* Heusler AlMn₂V, (110) surface plane, 4.1 Å film: PBEsol (remark: doubtful) D(E) averaged from about 0.2 eV below to about 0.2 eV above EF 0.882 states/eV per atom, spin polarization near EF -38.53 %, largest on-site spin moment 2.238 Bohr magnetons
* NiCoSi₄ (space group P4/mmm), (101) surface plane, 12.3 Å film: PBEsol D(E) averaged from about 0.2 eV below to about 0.2 eV above EF 0.260 states/eV per atom
* BaPtSb (space group P-6m2), (11-20) surface, 9.1 Å film: PBE D(E) averaged from about 0.2 eV below to about 0.2 eV above EF 0.807 states/eV per atom
* MnP-type NiGe, (001) surface plane, 5.7 Å film: PBE D(E) averaged from about 0.2 eV below to about 0.2 eV above EF 0.555 states/eV per atom